When the reaction OH* + AcOH → OAc* + H2O (surface group's replacement) on hydroxylated rutile SnO2(110) with 4.7 on-top OH and 4.7 bridging OH per square nanometre (surface cell area 1.29 nm²) is calculated with transition-state theory on RPBE//r2SCAN+rVV10 (remark: not checked against measurements; sensitive to the slab's thickness), the log10(rate/s⁻¹) per free site from the gas at 1 Torr, 100 °C is -17.7, the log10(rate/s⁻¹) per free site from the gas at 1 Torr, 200 °C is -14.0, the log10(rate/s⁻¹) per free site from the gas at 1 Torr, 300 °C is -11.6 and the log10(rate/s⁻¹) per free site from the gas at 1 Torr, 400 °C is -9.9.